- CuAu-I ordered InGaAs$_{2}$, Va$_{As}$-Va$_{In}$, chemically ordered alloy, most stable configuration at every charge state: hybrid DFT (HSE06) (remark: not checked against measurements) (+1/0) charge transition level above the VBM at -1.5% hydrostatic volume change 0.121 eV, (+1/0) charge transition level above the VBM at +1.5% hydrostatic volume change 0.139 eV, CTL (+1/0) referenced to the valence band edge, -2% in-plane biaxial strain on (001) 0.159 eV, thermodynamic transition level (+1/0) relative to the valence band maximum, uniaxial stress along [100] (tetragonal axes) giving -1% strain, energetically preferred orientation 0.065 eV, thermodynamic transition level (+1/0) relative to the valence band maximum, uniaxial stress along [100] (tetragonal axes) giving +1% strain, energetically preferred orientation 0.054 eV
- monoclinic zirconia, Ru$_{Zr}$ center, total magnetic moment 2 μB for q = +2 and 3 μB for q = +1: HISS (remark: the spin is unsure; a lower electronic state was found; such values missed their lab check) E$_{rel}$ (q = +2, from the q = +1 geometry) 0.99 eV, Huang–Rhys factor for lattice relaxation after the charge-state change +1 → +2, evaluated in charge state +2 23, effective phonon energy at charge +2, +2/+1 configuration coordinate 36 meV, E$_{rel}$ (q = +1, from the q = +2 geometry) 1.74 eV, Huang–Rhys factor for lattice relaxation after the charge-state change +2 → +1, evaluated in charge state +1 57, effective phonon energy at charge +1, +2/+1 configuration coordinate 27 meV
- InGaZnO4 (P2/m), F on O's site next to Li on Zn's site, Ga and Zn ordered in rows, charge +2, spin 1, on the O site with 3 In and 1 Zn at a mean 2.12 Å, about C1 symmetry, nucleus: Ga with 5 O at 1.87 to 2.11 Å, 1.91 Å from the atom with the most spin: hybrid DFT (HSE06) C$_{Q}$(⁶⁹Ga) -16.1 MHz, quadrupolar asymmetry parameter η$_{Q}$ 0.70, local spin population from Voronoi analysis -0.011 electrons, integrated s spin density inside the atomic PAW sphere -0.005 electrons, N$_{p}$↑ − N$_{p}$↓ in the atom's PAW sphere -0.011 electrons, integrated d spin density inside the atomic PAW sphere -0.001 electrons
- H at an O vacancy site in amorphous Ga Zn oxide with Ga and Zn in the atomic ratio 5:1: HSE06 (relaxed in HSE06) (remark: a learned potential made the glass; not checked against measurements) SD over sites of the vacancy-filling reaction energy per H atom, H$_{2}$ gas as source, charge 0 before and +1 after filling, E$_{F}$ = E$_{CBM}$ 0.46 eV, SD over sites of the vacancy-filling reaction energy per H atom, H$_{2}$ gas as source, charge +2 before and +1 after filling, E$_{F}$ = E$_{CBM}$ 0.62 eV
- magnesium oxide (MgO) (Fm-3m, cubic), under [111] uniaxial tensile stress: DFT (r2SCAN) transverse strain perpendicular to the loading direction and to [1-10] at 1% tensile strain -0.1 %, transverse strain perpendicular to the loading direction and to [1-10] at 2.5% tensile strain -0.3 %, transverse strain perpendicular to the loading direction and to [1-10] at 5% tensile strain -0.5 %, transverse strain perpendicular to the loading direction and to [1-10] at 7.5% tensile strain -0.7 %, transverse strain perpendicular to the loading direction and to [1-10] at 10% tensile strain -0.8 %, transverse strain perpendicular to the loading direction and to [1-10] at 12.5% tensile strain -0.8 %
- OH-terminated amorphous HfO$_{2}$ (6.7 groups/nm²) after MoF$_{6}$ chemisorption to give MoF$_{5}$* and F* (optimized product with one O lost from the surface to Mo), reaction MoOF5* + H2 → MoHOF4* + HF, 1.19 nm² supercell, gas pressure 10 Pa: transition-state theory on HSE06-D3(BJ)//r²SCAN+rVV10 (remark: not checked against measurements; a higher saddle may lie on the way; an unconfirmed saddle; one patch of a glass that a learned potential made; the precursor's own reaction is doubtful; with estimated vibrations) Arrhenius activation energy at 250 °C, relative to the adsorbed state 1.51 eV, log10 of the rate constant from the adsorbed state in s⁻¹ at 250 °C -2.6, log10 of the reverse rate constant in s⁻¹ at 250 °C 7.7, log10 of the reaction probability at 250 °C -15.8
- tungsten (W) (Im-3m, cubic), constant hydrostatic P = 8 GPa, tension ∥ [100], other σ$_{ij}$ relaxed, σ and ε referenced to the state under P alone: RPBE true stress at 1% tensile strain 4.19 GPa, true stress at 2.5% tensile strain 9.91 GPa, true stress at 5% tensile strain 17.9 GPa, true stress at 7.5% tensile strain 24.2 GPa, true stress at 10% tensile strain 27.8 GPa, true stress at 12.5% tensile strain 28.9 GPa
- bare Ru(0001), Cl atom (bonded to Ga, and to Ru of the surface; one of 3 alike) of intact adsorbed GaCl3, coverage 0.99 per nm²: RPBE ΔSCF on r²SCAN+rVV10 geometries (remark: its lab check passed, but had no case like this; at best metastable, as a reacted form is lower) Cl 2p3/2 core-electron binding energy (CEBE) from E$_{F}$ on a scale anchored to one measured line 198.62 eV